BiNi₂Te₃ (C2/m) | r2SCAN+rVV10 | V_zz(Bi) 26.2 ×10²¹ V/m² | quadrupole asymmetry parameter for bismuth 0.67 | magnitude of the Bi quadrupole coupling constant 267 MHz | position of the highest-frequency peak in the bismuth NQR spectrum 42.9 MHz